Calculated properties

Q: What does PBEsol on HSE06 geometries give for B on N's site next to a vacancy of N in h-BN in P63/mmc (at the measured lattice, charge 0, spin 1/2, about Cs symmetry, nucleus: B with 1 N at 1.49 Å and 1 B at 1.63 Å, 1.63 Å from the atom with the most spin) (remark: the sign means little, as η is near 1)?
A: The e²qQ/h for ¹¹B is 3.30 MHz.